sapphire (alumina), interstitial C atom, charge +2, atom: Al with 5 O at 1.84 to 2.04 Å and 1 C at 1.98 Å, 2.0 Å from the defect
functional: HSE06 ΔSCF on r2SCAN geometries
remark: such values missed their lab check, which had only other elements; metastable, as the same atoms form a lower defect
ΔBE(Al 2p) vs. defect-free bulk: 0.34 eV